Simulation summary

intermetallic Co₂ZrIn (Fm-3m, cubic), (110) surface plane / r2SCAN meta-GGA / E_surf: 1.9 J/m^2
Ti₂GeSi (Pmn2₁, orthorhombic), (110) surface plane / r2SCAN meta-GGA / E_surf: 1.6 J/m^2